[HSE06] B1 magnesium oxide, (Va_Mg + Va_Mg) complex, charge-state-specific ground-state geometry (remark: the pair may not be bound; an unsure charge correction; not checked against measurements): charge-state -3 relaxation volume, Fermi level pinned to the valence band edge = 11.0 Å^3, trace of the relaxation volume tensor for q = -3, E_F at the CBM = -20.0 Å^3
[r2SCAN] anatase titanium dioxide (space group I41/amd), S_O: Bader charge of the S atom in charge state +6 = 2.33 e, Bader charge of the S atom in charge state 0 = -0.90 e
[rev-vdW-DF2//r²SCAN+rVV10] amorphous HfO2 at 6.7 OH per nm² with surface O-MoO2Cl* formed via O-H* + MoO2Cl2 → O-MoO2Cl* + HCl, reaction MoO2Cl* + H2 → MoHOCl(OH)*, simulation cell cross-section 1.19 nm² (remark: not checked against measurements; a lower path may exist; one patch of a glass that a learned potential made): activation barrier from the adsorbed state = 1.42 eV, ΔE‡ relative to the separated reactants = 1.32 eV
[LAK on r²SCAN geometries] amorphous Ga-Zn-O with Ga:Zn = 1:5, O atom (bonded to 1 Ga and 3 Zn; 3.81 Å from the defect) at an O vacancy holding one H (charge +1; as H on metal; the missing O was bonded to 1 Ga and 2 Zn; nearest metals Ga at 1.9 Å, Zn at 2.0 Å, Zn at 2.6 Å, Zn at 2.8 Å and Zn at 2.9 Å) (remark: such values missed their lab check; a learned potential made the glass; includes a lasting rearrangement of the glass): oxygen-17 quadrupolar coupling C_Q = -2.72 MHz
[HSE06] wurtzite BeO with Mg on 8.33% of the cation sites, stress-free, one quasi-random Be44Mg4O48 cell (remark: not checked against measurements): unit-cell dimension a = 2.739 Å, lattice constant c = 4.407 Å
[optB88-vdW//r²SCAN+rVV10] bare TiN(100) slab, inhibitor layer of methanethiol (bound by MeSH → CH3S* + ½ H2), simulation cell cross-section 1.78 nm² (remark: r2SCAN+rVV10 missed its lab check on layers' densities and losses; its electronic state is in doubt): saturation coverage θ_sat (filled until no sites remain or further molecules gain over 0.9 eV less than the first) = 6.2 molecules per nm²
[HISS] complex of one oxygen vacancy and 2 hydrogen atoms near the a-Al2O3/a-InGa3Zn2O8 interface, 0.7 Å from interface 1 on the amorphous Al2O3 side (remark: one site in one model; shallow levels aren't counted; the passivant doesn't stay bonded at the defect; includes a wider rearrangement of the stack): only stable charge state within the gap of amorphous InGa3Zn2O8 = 4 e
[HSE06] diamond cubic silicon, Fe_i, N↑ − N↓ equivalent to 3 μB at q = +1 and 2 μB at q = 0 (remark: this level is far from its measurements): mass-weighted structural difference ΔQ = (Σ m_i ΔR_i²)^½ between charge states +1 and 0 = 1.09 amu^½ Å, maximum atomic displacement between charge states +1 and 0 = 0.10 Å
[RPBE//rev-vdW-DF2] reaction tmeda* → CH3N(CH3)CH2CHN(CH3)CH3* + H* on Si-terminated CoSi2(111), tmeda: tetramethylethylenediamine (remark: not checked against measurements): energy of reaction with all species adsorbed separately = 0.25 eV
[PBE0-D3(BJ)] gaseous Ge(NMe2)2(OH)2: μ = 0.14 D, ε_HOMO = -6.28 eV, calculated E_LUMO − E_HOMO = 5.82 eV, ZPE = 505.3 kJ mol⁻¹, S⦵(298 K) = 483 J/(mol K), harmonic wavenumber of the most intense infrared absorption = 2977 cm-1
[PBE0-D3(BJ)//ωB97X-D3(BJ)] EI fragmentation CF3COOH + e⁻ → [HOCO]⁺ + CF3 + 2e⁻ (gas phase), parent molecule: trifluoroacetic acid: thermodynamic threshold (T = 0 K) = 11.80 eV
[r²SCAN ΔSCF on r²SCAN+rVV10 geometries] amorphous InGaZnO4 with a surface OH density of 6.9 nm⁻², Cl atom (bonded to Mo) of intact adsorbed MoO2Cl2, adsorbed at an areal density of 0.86/nm² (remark: its lab check passed, but had no case like this; one small patch, and a learned potential made the glass; the surface is metastable, as it has a lower form; partly dissociated, with a bond stretched by over 18%; at best metastable, as a reacted form is lower; a bond of the surface opens): Cl 2p3/2 core-electron binding energy (CEBE) from the adsorbate-free substrate's vacuum level on a scale anchored to one measured line = 203.48 eV